Relaxed structures from a DFT study of the aqueous equilibrium [Hf(C2H3O2)2(OH)2(H2O)2] ⇌ [Hf(C2H3O2)2(OH)3(H2O)]⁻ + H⁺; ligand, in any protonation state: acetate

They can include metastable forms and fragments. Learned potentials proposed many of the starting structures.

A dissolved species (4 C, 9 H, 1 Hf and 7 O atoms, charge -1, singlet), relaxed in B3LYP-D4 in a continuum of water:
21
pbc="F F F"
Hf -0.407 -0.017 -0.629
O -0.998 -2.211 -0.393
C -0.316 -2.371 0.674
C -0.322 -3.683 1.396
O 0.341 -1.372 1.101
H -1.31 -3.812 1.868
H -0.189 -4.505 0.678
H 0.455 -3.715 2.168
O 0.914 1.554 0.498
C 0.631 2.461 -0.343
C 1.153 3.858 -0.207
O -0.143 2.147 -1.31
H 1.487 4.233 -1.186
H 1.969 3.906 0.524
H 0.326 4.504 0.132
O -1.841 0.538 0.722
O -1.586 -0.095 -2.278
O 1.36 -0.548 -1.516
H -2.036 -0.921 -2.506
H 2.203 -0.641 -1.055
H -1.688 0.689 1.664

A dissolved species (4 C, 11 H, 1 Hf and 8 O atoms, charge -1, singlet), relaxed in B3LYP-D4 in a continuum of water:
24
pbc="F F F"
Hf 0.118 0.228 0.371
O 1.686 -1.1 -0.385
C 1.932 -1.97 -1.296
C 3.332 -2.532 -1.32
O 1.078 -2.352 -2.131
H 4.054 -1.706 -1.421
H 3.465 -3.246 -2.142
H 3.539 -3.029 -0.359
O -0.789 1.895 1.697
C -1.95 1.805 1.179
C -3.059 2.713 1.615
O -2.113 0.938 0.268
H -4.035 2.332 1.288
H -2.89 3.703 1.159
H -3.038 2.841 2.707
O 1.721 0.791 1.518
O -0.62 -1.215 1.627
O -0.99 -1.047 -1.264
O 0.382 1.57 -1.156
H -1.436 -1.708 1.472
H 1.545 1.493 2.16
H -0.209 1.697 -1.909
H -1.43 -0.508 -1.939
H -0.291 -1.594 -1.738

A dissolved species (4 C, 13 H, 1 Hf and 9 O atoms, charge -1, singlet), relaxed in B3LYP-D4 in a continuum of water:
27
pbc="F F F"
Hf 0.53 1.385 -0.355
O 0.679 -0.191 1.138
C 0.168 -0.491 2.28
C 0.381 -1.908 2.753
O -0.48 0.325 2.973
H -0.015 -2.058 3.764
H -0.122 -2.593 2.052
H 1.455 -2.148 2.728
O -1.783 -1.483 -1.105
C -0.767 -1.341 -1.832
C -0.418 -2.392 -2.859
O 0.018 -0.334 -1.755
H -0.287 -1.917 -3.844
H -1.189 -3.17 -2.919
H 0.547 -2.85 -2.587
O 1.918 2.658 0.528
O -0.431 2.517 1.501
O -0.211 2.758 -1.658
O -1.758 0.89 -0.089
O 2.275 0.909 -1.365
H -1.909 -0.063 -0.38
H -1.154 2.815 -1.86
H -0.505 1.793 2.192
H 2.792 2.61 0.117
H 2.118 0.208 -2.014
H 0.293 3.091 1.802
H -2.146 0.979 0.794

A dissolved species (4 C, 11 H, 1 Hf and 8 O atoms, charge -1, singlet), relaxed in B3LYP-D4 in a continuum of water:
24
pbc="F F F"
Hf 0.489 0.171 -1.613
O 1.431 -0.172 0.329
C 1.613 0.416 1.457
C 2.254 -0.407 2.546
O 1.286 1.608 1.664
H 2.367 0.171 3.471
H 1.638 -1.3 2.736
H 3.24 -0.758 2.202
O -1.334 -0.153 -0.438
C -2.094 -1.151 -0.135
C -3.229 -0.843 0.816
O -1.926 -2.303 -0.582
H -3.864 -0.053 0.384
H -3.835 -1.735 1.02
H -2.817 -0.45 1.758
O 2.36 0.467 -2.349
O 0.319 -1.757 -2.186
O 0.359 2.279 -0.673
O -0.488 1.047 -3.153
H 0.657 2.187 0.287
H -0.64 1.997 -3.241
H -0.448 -2.192 -1.754
H 3.171 0.224 -1.882
H -0.511 2.708 -0.666

A dissolved species (4 C, 11 H, 1 Hf and 8 O atoms, charge -1, singlet), relaxed in B3LYP-D4 in a continuum of water:
24
pbc="F F F"
Hf -0.276 0.089 1.551
O 0.817 -1.288 0.261
C 0.58 -2.153 -0.664
C 1.775 -2.919 -1.179
O -0.562 -2.362 -1.126
H 2.241 -3.467 -0.345
H 1.49 -3.62 -1.972
H 2.524 -2.208 -1.56
O 0.172 1.546 -0.032
C -0.408 2.053 -1.062
C 0.363 3.116 -1.807
O -1.544 1.697 -1.45
H 1.321 2.693 -2.146
H -0.202 3.493 -2.669
H 0.598 3.946 -1.122
O -0.78 -1.543 2.648
O -1.621 1.36 2.365
O -1.968 -0.444 0.067
O 1.356 0.727 2.56
H -1.493 -1.527 3.301
H -2.547 1.432 2.099
H -1.981 0.325 -0.571
H -1.607 -1.215 -0.455
H 1.754 0.267 3.31

A dissolved species (4 C, 9 H, 1 Hf and 7 O atoms, charge -1, singlet), relaxed in B3LYP-D4 in a continuum of water:
21
pbc="F F F"
Hf 0.563 0.376 0.303
O 1.311 1.511 -1.533
C 0.457 0.986 -2.326
C 0.411 1.385 -3.769
O -0.354 0.143 -1.838
H -0.185 0.677 -4.356
H -0.05 2.385 -3.834
H 1.431 1.463 -4.173
O -1.067 -1.192 0.819
C -0.735 -1.216 2.045
C -1.461 -2.063 3.043
O 0.233 -0.465 2.405
H -2.039 -2.851 2.545
H -0.752 -2.496 3.763
H -2.153 -1.413 3.604
O -0.956 1.722 0.57
O 1.666 -1.267 -0.22
O 2.041 1.437 1.201
H 1.319 -2.046 -0.675
H -1.868 1.596 0.276
H 2.19 1.329 2.15

A dissolved species (4 C, 11 H, 1 Hf and 8 O atoms, charge -1, singlet), relaxed in B3LYP-D4 in a continuum of water:
24
pbc="F F F"
Hf -0.128 0.369 1.522
O 0.827 -1.249 0.414
C 0.497 -2.26 -0.311
C 1.63 -3.132 -0.793
O -0.688 -2.526 -0.612
H 1.265 -3.959 -1.414
H 2.342 -2.519 -1.367
H 2.174 -3.533 0.077
O 0.193 1.498 -0.333
C -0.475 1.839 -1.378
C 0.226 2.762 -2.345
O -1.639 1.438 -1.605
H 0.55 3.671 -1.814
H 1.133 2.264 -2.722
H -0.424 3.032 -3.186
O -0.547 -1.024 2.936
O -1.383 1.802 2.201
O -1.958 -0.382 0.315
O 1.596 1.129 2.257
H -1.218 -0.889 3.619
H -2.33 1.845 2.01
H -2.017 0.252 -0.455
H -1.655 -1.248 -0.08
H 2.026 0.819 3.065

A dissolved species (4 C, 11 H, 1 Hf and 8 O atoms, charge -1, singlet), relaxed in B3LYP-D4 in a continuum of water:
24
pbc="F F F"
Hf -0.637 -1.505 -0.187
O -1.3 1.759 -1.63
C -1.626 1.605 -0.43
C -2.295 2.721 0.335
O -1.418 0.515 0.219
H -1.678 2.981 1.209
H -3.267 2.37 0.716
H -2.441 3.609 -0.293
O 1.212 -0.656 0.632
C 2.289 -0.102 0.2
C 3.326 0.242 1.241
O 2.49 0.152 -1.01
H 3.6 -0.667 1.799
H 2.888 0.948 1.965
H 4.221 0.685 0.787
O -1.098 -2.193 1.652
O 0.333 -3.116 -0.952
O 0.129 -0.433 -2.063
O -2.399 -1.895 -1.11
H -0.378 0.43 -2.08
H -0.514 -2.153 2.422
H 0.614 -3.859 -0.4
H 1.072 -0.179 -1.844
H -3.124 -1.26 -1.178

A dissolved species with 12 outer waters (4 C, 35 H, 1 Hf and 20 O atoms, charge -1, singlet), relaxed in B3LYP-D4 in a continuum of water:
60
pbc="F F F"
Hf -0.389 0.136 -0.152
O 0.987 -1.3 -1.104
C 1.002 -2.167 -2.053
C 2.293 -2.912 -2.261
O 0.002 -2.387 -2.776
H 2.216 -3.63 -3.085
H 3.095 -2.187 -2.469
H 2.561 -3.435 -1.329
O 0.407 1.498 -1.693
C -0.061 2.01 -2.784
C 0.78 3.076 -3.438
O -1.136 1.637 -3.299
H 1.161 3.779 -2.684
H 1.652 2.589 -3.905
H 0.214 3.609 -4.212
O -0.894 -1.474 1.005
O -1.971 1.262 0.318
O -1.69 -0.555 -1.931
O 0.895 0.998 1.165
H -1.547 -1.28 1.701
H -2.905 1.269 0.005
H -1.645 0.227 -2.558
H -1.176 -1.293 -2.372
H 0.912 0.744 2.109
O -2.712 0.213 2.793
H -2.109 0.558 3.494
H -2.421 0.664 1.966
O 3.182 -0.62 0.464
H 2.576 -1.039 -0.182
H 2.581 0.034 0.879
O -0.9 1.203 4.631
H -0.024 0.819 4.383
H -1.043 0.932 5.55
O 2.784 2.905 1.074
H 3.192 2.68 0.214
H 2.005 2.288 1.098
O 1.403 -2.232 2.363
H 0.578 -2.003 1.862
H 2.124 -1.949 1.771
O 3.806 1.499 3.226
H 4.51 0.909 2.917
H 3.543 2.022 2.427
O -4.684 1.187 -0.293
H -4.992 1.064 0.634
H -4.68 0.285 -0.686
O 1.476 0.118 3.854
H 2.343 0.553 3.671
H 1.506 -0.77 3.425
O -0.024 -4.144 -4.899
H 0.009 -3.545 -4.116
H -0.218 -5.018 -4.53
O 3.284 1.577 -1.467
H 2.31 1.571 -1.569
H 3.458 0.798 -0.902
O -5.321 0.899 2.427
H -4.405 0.625 2.687
H -5.88 0.133 2.628
O -4.323 -1.302 -1.496
H -4.327 -2.022 -0.847
H -3.37 -1.107 -1.651

A dissolved species with 12 outer waters (4 C, 35 H, 1 Hf and 20 O atoms, charge -1, singlet), relaxed in B3LYP-D4 in a continuum of water:
60
pbc="F F F"
Hf 0.592 -0.509 -0.027
O 1.726 -2.175 -0.816
C 1.551 -3.204 -1.572
C 2.696 -4.181 -1.641
O 0.495 -3.401 -2.212
H 2.502 -4.976 -2.371
H 3.623 -3.647 -1.897
H 2.84 -4.624 -0.643
O 1.281 0.765 -1.623
C 0.89 1.217 -2.763
C 1.647 2.395 -3.312
O -0.073 0.715 -3.387
H 1.521 3.245 -2.622
H 2.721 2.16 -3.345
H 1.289 2.673 -4.311
O -0.35 -1.76 1.273
O -0.696 1.015 0.458
O -0.835 -1.198 -1.694
O 2.172 0.016 1.166
H -1.282 -1.587 1.545
H -0.992 1.016 1.393
H -0.663 -0.562 -2.445
H -0.459 -2.084 -1.989
H 2.041 -0.15 2.118
O -1.28 1.097 3.285
H -0.967 2.033 3.302
H -0.511 0.542 3.541
O -3.623 -1.155 -2.163
H -4.021 -0.794 -1.339
H -2.682 -1.298 -1.925
O -2.9 2.156 -0.631
H -2.882 1.963 -1.596
H -2.057 1.764 -0.282
O -4.431 0.098 0.198
H -3.954 0.933 -0.066
H -5.342 0.36 0.398
O -2.87 -0.996 2.224
H -3.455 -0.633 1.52
H -2.465 -0.205 2.634
O 0.777 -0.781 3.617
H 0.379 -1.298 2.875
H 0.85 -1.395 4.362
O 0.286 -4.398 1.396
H -0.216 -4.754 2.143
H 0.035 -3.438 1.361
O -0.425 3.718 3.098
H -0.039 3.701 2.183
H 0.318 3.932 3.681
O 0.501 3.478 0.532
H 0.068 2.595 0.417
H 1.457 3.254 0.612
O 3.12 2.541 0.783
H 2.813 1.613 0.955
H 3.557 2.816 1.603
O -2.87 1.31 -3.306
H -3.195 0.427 -3.013
H -1.909 1.183 -3.426
O 4.667 -0.849 0.397
H 3.77 -0.547 0.682
H 5.259 -0.132 0.666

A dissolved species with 12 outer waters (4 C, 35 H, 1 Hf and 20 O atoms, charge -1, singlet), relaxed in B3LYP-D4 in a continuum of water:
60
pbc="F F F"
Hf -0.345 -0.603 -0.321
O 1.558 -1.533 -0.732
C 2.168 -2.265 -1.597
C 3.621 -2.547 -1.314
O 1.612 -2.72 -2.621
H 4.174 -1.593 -1.314
H 4.053 -3.224 -2.061
H 3.722 -2.979 -0.307
O -1.815 0.634 0.972
C -2.79 0.533 0.159
C -4.075 1.258 0.389
O -2.594 -0.182 -0.873
H -4.906 0.754 -0.121
H -3.967 2.27 -0.036
H -4.274 1.359 1.464
O 0.825 0.051 1.25
O -1.118 -2.33 0.474
O -0.748 -1.651 -2.353
O -0.023 1.037 -1.542
H -1.781 -2.838 -0.026
H 0.36 0.61 1.888
H -0.449 1.073 -2.416
H -0.944 -0.995 -3.073
H 0.1 -2.127 -2.607
O 1.792 -1.757 3.034
H 1.506 -1.126 2.325
H 1.197 -2.531 2.901
O 0.926 -0.091 5.012
H 1.255 -0.759 4.354
H 1.526 -0.167 5.769
O 3.062 1.571 1.666
H 3.042 2.301 1.008
H 2.335 0.963 1.385
O -3.979 0.117 -3.209
H -4.377 -0.728 -3.468
H -3.594 -0.045 -2.315
O 0.104 3.497 -0.366
H 0.012 2.607 -0.795
H -0.259 3.379 0.543
O -1.39 0.363 -4.043
H -2.371 0.319 -3.923
H -1.229 0.319 -4.997
O 1.253 2.342 3.683
H 1.953 2.137 3.021
H 1.132 1.499 4.18
O -0.04 -3.768 2.451
H 0.371 -4.545 2.045
H -0.457 -3.268 1.692
O -0.959 3.031 2.175
H -1.366 2.192 1.876
H -0.19 2.759 2.735
O 2.655 1.43 -2.181
H 1.712 1.238 -1.964
H 2.864 2.195 -1.61
O 2.789 3.55 -0.279
H 3.147 4.449 -0.259
H 1.795 3.642 -0.285
O -2.815 -3.419 -1.719
H -2.138 -2.792 -2.06
H -3.627 -2.893 -1.667

A dissolved species with 12 outer waters (4 C, 35 H, 1 Hf and 20 O atoms, charge -1, singlet), relaxed in B3LYP-D4 in a continuum of water:
60
pbc="F F F"
Hf -0.571 0.547 0.06
O 1.098 -0.814 -0.179
C 1.462 -1.915 -0.715
C 2.811 -2.447 -0.317
O 0.738 -2.545 -1.532
H 3.572 -1.668 -0.48
H 3.068 -3.353 -0.878
H 2.798 -2.666 0.762
O -1.578 2.337 1.107
C -2.727 2.094 0.621
C -3.887 3.009 0.841
O -2.835 1.049 -0.102
H -4.826 2.44 0.873
H -3.936 3.7 -0.018
H -3.754 3.599 1.757
O 1.059 1.585 0.808
O -1.226 -0.593 1.664
O -1.461 -1.092 -1.26
O -0.532 1.663 -1.684
H -2.174 -0.743 1.782
H 0.879 2.484 1.119
H -1.272 1.635 -2.307
H -1.771 -0.83 -2.163
H -0.741 -1.759 -1.435
O -1.947 -0.539 -3.898
H -2.397 -1.267 -4.353
H -0.975 -0.69 -4.055
O 2.722 0.416 2.65
H 2.144 0.788 1.938
H 2.384 0.861 3.456
O 1.923 -2.133 3.471
H 2.221 -1.289 3.058
H 1.286 -2.54 2.84
O 1.274 1.629 4.756
H 0.624 0.889 4.637
H 1.575 1.554 5.673
O -0.213 -4.823 -0.256
H -1.114 -5.005 -0.565
H 0.123 -4.126 -0.859
O -3.794 1.319 -2.761
H -3.176 0.719 -3.222
H -3.55 1.227 -1.818
O -0.203 -3.145 2.025
H -0.234 -3.699 1.215
H -0.592 -2.27 1.786
O -0.321 -0.532 4.263
H -0.666 -0.482 3.335
H 0.428 -1.161 4.184
O 0.722 -1.056 -4.052
H 0.767 -1.664 -3.29
H 1.178 -0.236 -3.733
O 3.275 1.497 -0.792
H 3.711 2.36 -0.727
H 2.486 1.564 -0.193
O 1.741 1.313 -3.125
H 0.894 1.487 -2.641
H 2.405 1.33 -2.4
O 0.225 4.269 -1.369
H 0.931 4.396 -2.019
H -0.049 3.324 -1.484
